Computed values

With transition-state theory on optB88-vdW//r2SCAN+rVV10, we obtain for the reaction O-H* + RuO4 → O-RuO3(OH)* at a full inhibitor layer of benzotriazole (bound by benzotriazole + OH* → C6H4N3* + H2O; 2.1 per nm²), less one molecule per cell, on OH-terminated amorphous SiO₂ (4.1 OH nm⁻²) (surface cell area 1.45 nm², p = 10 Pa) (remark: not checked against measurements; one patch of a glass that a learned potential made; the product can fall back, so it assumes a further step that takes 1 s; the reference layer relaxed to a lower form; the slab has a lower form; with estimated vibrations) a log10 of the net rate per site in s⁻¹ at 150 °C, ignoring competing reactions of -19.3, a log10 of the net rate per site in s⁻¹ at 250 °C, ignoring competing reactions of -17.9 and a log10 of the net rate per site in s⁻¹ at 350 °C, ignoring competing reactions of -17.0. With r2SCAN on r2SCAN+rVV10 geometries, we obtain for a surface Ir atom (bonded to 9 Ir, and to F of the adsorbate; level with the adsorbate-free surface's top heavy atom; one of 3 alike) beside reacted ClF3 (split into Cl (on Ir) and 3 × F (on Ir)) on bare Ir(111) (coverage 0.98 per nm²) (remark: other products may be lower) a ground-state q_Bader(Ir) of 0.33 e and a Q_Bader of Ir (final state, incl. core-hole charge) of 0.14 e. With LDA, we obtain for Sb-doped wurtzite AlN with Sb on 16.7% of cation sites (fully relaxed, single Al₄₀Sb₈N₄₈ SQS) (remark: the same calculation in r2SCAN+rVV10 missed its lab check; the gap is narrow, which makes responses unsure) a high-frequency dielectric constant perpendicular to the c axis of 6.80 and an ε∞ (E ∥ c) of 8.07. Calculations on a Ga atom (bonded to 5 O; to 4 O without the defect; 2.55 Å from the defect) at interstitial H (charge -1; as a hydroxyl; nearest metals Ga at 2.6 Å, Zn at 2.6 Å, Ga at 2.7 Å, Zn at 2.7 Å and In at 3.0 Å) in InGaZnO₄ (amorphous, quench rate = 270 K/ps) with r²SCAN (remark: not checked against measurements; a learned potential made the glass; it may ionize in a larger cell; metals trap two of the electrons, and in HSE06 such forms are almost never as stable as charge +1; includes a lasting rearrangement of the glass; without the cell's charged background, about 0.2 eV higher per unit of positive charge; with the core hole its sign may differ) yield an initial-state Ga 1s core-level shift (CLS) from the mean Ga binding energy in the defect-free film of 0.12 eV and a Ga 1s BE shift (initial state only, same atom, defective minus pristine) of 0.19 eV. Calculations on the reaction OH* + Hthd → thd* + H2O (Hthd = 2,2,6,6-tetramethyl-3,5-heptanedione (enol)) on OH-terminated amorphous HfO₂ (6.7 OH nm⁻²) (surface cell area 2.39 nm², p = 10 Pa) with transition-state theory on rev-vdW-DF2//r2SCAN+rVV10 (remark: not checked against measurements; one patch of a glass that a learned potential made; other bonds change too; with estimated vibrations) yield an Arrhenius-form activation energy for release of the gaseous product from the surface at 250 °C of 0.75 eV and a common logarithm of k_des in s⁻¹ for the volatile product at 250 °C of 8.5. Calculations on Sr₃Al₂Sn₂ in Immm, No. 71 (r2SCAN-optimized geometry with lattice parameters a < b < c) with LAK yield a (ρ₀λ)_a, constant mean free path of 30.1 ×10⁻¹⁶ Ω m², a ρλ along the b axis at constant λ of 36.5 ×10⁻¹⁶ Ω m², a ρ₀λ product along c (constant mean free path approximation) of 304 ×10⁻¹⁶ Ω m² and a resistivity-mean free path product ρλ in the constant-λ approximation (from the orientationally averaged conductivity) of 47.0 ×10⁻¹⁶ Ω m². With HISS, we obtain for Rhᵢ in α-aluminium oxide in R3̄c, No. 167 (spin magnetic moments of 1 and 2 μB in charge states +2 and +1, respectively) (remark: such values missed their lab check) a lattice relaxation energy in charge state +2, starting from the relaxed structure of charge state +1 of 1.67 eV, a mean number of phonons emitted (Huang–Rhys factor) on relaxing in charge state +2 from the charge +1 geometry of 21, an effective phonon energy ħΩ in charge state +2, along the +2/+1 configuration coordinate of 72 meV, a lattice relaxation energy in charge state +1, starting from the relaxed structure of charge state +2 of 1.79 eV, a mean number of phonons emitted (Huang–Rhys factor) on relaxing in charge state +1 from the charge +2 geometry of 23 and an effective phonon energy ħΩ in charge state +1, along the +2/+1 configuration coordinate of 71 meV. With RPBE//rev-vdW-DF2, we obtain for the reaction HBr* → Br* + H* on Si-terminated C54-TiSi2(111) precovered with 18.4 Si per nm² (1.36 nm² cell) (remark: the surface itself rearranges; the layer rearranges into a lower form than its reference; the layer is metastable; a lower path, on which other bonds change too, may exist; the clean surface's value is doubtful) a TS energy shift, covered minus clean surface, gas-referenced of -0.09 eV. With ωB97M-V/SMD//B3LYP-D4 with 12 explicit outer waters plus a DLPNO-CCSD(T) correction found without them, we obtain for the aqueous equilibrium [Hf(OH)2(H2O)6]²⁺ + Cl⁻ + H⁺ ⇌ [HfCl(OH)(H2O)6]²⁺ + H2O (remark: not checked against measurements, and ωB97M-V/SMD's mean absolute error on binding constants is 1.8 log units) a logarithm of the equilibrium constant (log_10 K) at 25 °C of 0.4. With harmonic transition-state theory on r2SCAN+rVV10//rev-vdW-DF2, we obtain for the reaction RuO(dmpd)* → RuO* + dmpd* on Ru(0001) (dmpd: 2,4-dimethylpentadienyl) (remark: the same calculation in rev-vdW-DF2 missed its lab check on barriers; the barrier may be far too high, as the path may not begin at the reactant's lowest pose; an earlier saddle may be higher) a 200 °C forward rate constant, log10(k/s⁻¹) of 1.3, a 300 °C forward rate constant, log10(k/s⁻¹) of 3.3, a 400 °C forward rate constant, log10(k/s⁻¹) of 4.7 and a log10 of the reverse reaction rate per site in s⁻¹ at unit coverages and 300 °C of 2.6. With r2SCAN+rVV10, we obtain for SiCl₄/O-terminated TiN(111), the O filling every site of the would-be next N layer (coverage 1.08 × 10¹⁴ cm⁻², molecular state) (remark: an idealized termination) a shortest nonbonded Cl···Ti distance between adsorbate Cl and surface Ti of 3.85 Å and a maximum change in Si–Cl bond length upon adsorption of 0.001 Å. With HSE, we obtain for polar orthorhombic ZrO₂ (space group 29) with a cation-site Ge fraction of 3.12% (stress-free, one Zr₃₁GeO₆₄ SQS, monodomain, 1 = long axis, 3 = polarization direction with fluorite as the nonpolar reference) (remark: not checked against measurements) a C44 of 83 GPa, a C55 of 69 GPa and a C66 of 109 GPa. Calculations on the gas-phase reaction GaCl2(NHEt) → GaHCl2 + HN=CHMe with PBE0-D3(BJ) yield an absolute value of the TS imaginary frequency of 740 1/cm, a d(C-H) of the breaking bond in the transition state of 1.652 Å, a d(Ga-N) of the breaking bond in the transition state of 1.965 Å and a d(Ga-H) of the forming bond in the transition state of 1.696 Å. With HSE, we obtain for Y2BiO2 in I4/mmm (r2SCAN structure) an average Fermi velocity of 13.6 ×10⁵ m/s. With r2SCAN ΔSCF on r2SCAN+rVV10 geometries, we obtain for an Al atom (bonded to H and 2 C, and to 3 Si of the surface) of intact adsorbed AlHMe2 on p(2×2) asymmetric-dimer reconstruction of clean Si(100) (adsorbed at an areal density of 0.85/nm²) (remark: not checked against measurements; at best metastable, as a reacted form is lower; less sure, as electrons probably drifted into a level that the hole pulls down) a core-level Al 2p3/2 binding-energy shift (relative to Al bonded to H and 2 C in gaseous AlHMe2) of -0.11 eV and a final-state (screening) part of the Al 2p3/2 shift (relative to Al bonded to H and 2 C in gaseous AlHMe2) of -3.03 eV. With rev-vdW-DF2, we obtain for Mo(NH₂)(PF₃)* on the Mo/N-terminated β-Mo₂N(001) surface (remark: some starts fell apart, so it may be short-lived) a Bader charge on the adsorbate (net) of -0.54 e, a work function change upon adsorption at one adsorbate per 1.08 nm² of -0.07 eV and a top harmonic vibrational frequency of the adsorbed species of 3426 1/cm. With r²SCAN, we obtain for Zn-doped polar orthorhombic Hf₀.₅Zr₀.₅O₂ (Pca2₁) with Zn on 6.25% of cation sites and charge-compensating vacancies on 3.12% of O sites (all stresses relaxed to zero, one SQS model Hf₁₅Zr₁₅Zn₂O₆₂, homogeneous (not domain-wall) switching with polar and spacer layers swapped) (remark: not checked against measurements) an activation barrier for ferroelectric switching of 48.8 meV per formula unit, a reaction energy of polarization switching, E_final − E_initial, without dopant rearrangement of 36.0 meV per formula unit and a spontaneous polarisation along c, taken as half the switched charge of 43.0 μC/cm². Calculations on the reaction CuO(hfac)* → Cu(hfac)* + O* on Cu(111) (hfac: hexafluoroacetylacetonate) with RPBE//rev-vdW-DF2 (remark: this method puts whole depositions too far uphill) yield a reaction energy for separately adsorbed reactants and products of -0.08 eV. Calculations on the Σ3 [11̄0] (552)/(112) asymmetrical tilt grain boundary in bcc molybdenum with RPBE (remark: not checked against measurements) yield a work of separation of the interface of 3.84 J m⁻². With PBE0-D3(BJ)//ωB97X-D3(BJ), we obtain for the gas-phase reaction WCl5 + SiF(OSiH3)3 → WCl4F + SiCl(OSiH3)3 (second reactant: a molecular model of a fluoride; surface modeled: silica) (remark: not checked against measurements; strong spin-orbit coupling is left out) a ΔH_r(T = 298 K) of 31.8 kJ mol⁻¹. Calculations on the CCH₂CH₂CH(O)CHC/W(110) adsorption system with optB88-vdW//rev-vdW-DF2 (remark: the same calculation in rev-vdW-DF2 missed its lab check) yield a ΔE_f (vs. CH₄(g), H₂O(g), H₂(g)) of 3.08 eV. Calculations on polar orthorhombic (Pca21) HfO2 with La on 12.5% of the cation sites and Nb on 12.5% of the cation sites (stress-free, one quasi-random Hf24La4Nb4O64 cell, lowest unconstrained path found for polarization reversal in 32 formula units) with r2SCAN+rVV10 yield an average volume per cation in the transition-state structure of 35.22 Å³ and a calculated VBM–CBM gap (at the transition state) of 3.51 eV. With PBEsol ΔSCF on r2SCAN geometries, we obtain for Mg on Zn's site in wurtzite ZnO in P63mc (charge 0, atom: Zn with 4 O at 1.97 to 1.98 Å, 3.2 Å from the defect) (remark: such values missed their lab check, which had only other elements) a ΔE_B(Zn 2p) relative to the perfect crystal of 0.02 eV. With HSE06 on r2SCAN+rVV10 geometries, we obtain for polar orthorhombic (Pca21) Hf0.5Zr0.5O2 with Ti on 25% of the cation sites (stress-free, one quasi-random Hf12Zr12Ti8O64 cell, uniform polarization reversal through the tetragonal structure) (remark: the tetragonal structure is no minimum here, so the path may pass by others) a calculated VBM–CBM gap (at the transition state) of 4.56 eV. With ωB97X-D3(BJ), we obtain for gaseous PbOCl⁺ (singlet, rearranged, cation of: chlorooxolead) a Hirshfeld atomic charge of Pb of 1.08 e, a Hirshfeld atomic charge of O of -0.25 e and a Hirshfeld atomic charge of Cl of 0.17 e. With PBEsol (partly with r2SCAN force constants) + T-matrix and Boltzmann transport, we obtain for Hᵢ in GaAs (gallium monoarsenide) (defects of charge -1 at 1 × 10²⁰ cm⁻³, no scattering by free electrons or holes) (remark: the same calculation in r2SCAN missed its lab check on dopants that give free carriers; the defect's scattering is probably a little low; from a small supercell, whose images affect the defect strongly) an average inverse phonon lifetime due to defects at 0.5 THz of 0.056 ns⁻¹, an average inverse phonon lifetime due to defects at 1 THz of 2.1 ns⁻¹, an average inverse phonon lifetime due to defects at 1.5 THz of 91 ns⁻¹, an average inverse phonon lifetime due to defects at 2 THz of 54 ns⁻¹, an average inverse phonon lifetime due to defects at 3 THz of 36 ns⁻¹ and an average inverse phonon lifetime due to defects at 4 THz of 81 ns⁻¹. Calculations on the 180° polarization domain wall on (112̄0) in wurtzite-structure Al₀.₈₃₃Gd₀.₁₆₇N (armchair IDB, one randomly generated alloy supercell, N = 240 sites) with HSE06 on r2SCAN+rVV10 geometries (remark: not checked against measurements; the path didn't fully converge) yield a mean ΔE_DW,mig (flat wall, single step) of 242 mJ/m². With transition-state theory on r2SCAN+rVV10 (no better than guessing on published processes), we obtain for the initial uptake of tricarbonyl(trimethylenemethane)ruthenium after the inhibitor (dimethylamino)trimethylsilane (100 Pa; a layer with a one-molecule gap in each cell wherever it stays, which leaves SiOCH with none) on bare Ru(0001) vs. methylated amorphous SiO₂ standing in for SiOCH, σ(Si-CH₃) = 2.8 nm⁻², σ(OH) = 1.4 nm⁻² (precursor partial pressure 10 Pa) (remark: this method missed its lab check on sticking probabilities; first steps on ideal surfaces, not a film's selectivity; one patch of a glass that a learned potential made; the limits are for a further step that takes 1 s or no time; the slab may have a lower form; this approach missed its lab check on selectivity; uptake on Ru(0001) may be too high; uptake on SiOCH may be too low) a lower estimate of log10 of the relative uptake rate, Ru(0001) vs. SiOCH, at T = 250 °C of 9.7, a lower estimate of log10 of the relative uptake rate, Ru(0001) vs. SiOCH, at T = 350 °C of 8.9, an orders of magnitude by which uptake on Ru(0001) is faster than on SiOCH at 250 °C, upper limit of 11.1 and an orders of magnitude by which uptake on Ru(0001) is faster than on SiOCH at 350 °C, upper limit of 12.2. Calculations on Oᵢ in Al₃Sc (scandium trialuminide) in Pm3̄m, No. 221 (O at its preferred site, with 3 Al and 1 Sc in its coordination shell) with r²SCAN yield a QTAIM atomic charge q(O) of -1.81 e and a V_Bader(O) of 12.3 Å³. Calculations on missing O atom near the interface of amorphous Al₂O₃ with amorphous InGa₃Zn₂O₈ (3.9 Å from interface 2 in a-InGa₃Zn₂O₈, coordinated by 2 Ga and 1 Zn) with HISS (remark: one site in one model; the glass itself may hold the carrier; a lower structure may be missing; the same calculation in HSE06 missed its lab check) yield an ε(+2/0) − E_VBM, a-InGa₃Zn₂O₈ of 3.30 eV. Calculations on an O atom (bonded to 2 In and 1 Zn; 3.72 Å from the defect) at an O vacancy holding two H (charge 0; as two H on metals; the missing O was bonded to 3 In; nearest metals In at 1.9 Å, In at 2.2 Å, In at 2.3 Å, Zn at 2.9 Å and Zn at 3.2 Å) in amorphous In-Ga-Zn oxide (In:Ga:Zn = 4:2:3) with HSE06 on r2SCAN geometries (remark: such values missed their lab check; a learned potential made the glass) yield a ¹⁷O quadrupolar coupling constant C_Q of 5.05 MHz. With r2SCAN+rVV10, we obtain for vacancy-compensated La-doped HfO₂ (monoclinic, P21/c) with 12.5% La on cation sites and 3.12% vacancies on O sites (fully relaxed, single Hf₂₈La₄O₆₂ SQS) a monoclinic angle β of 98.4 ° and a V/N_cation of 35.66 Å³.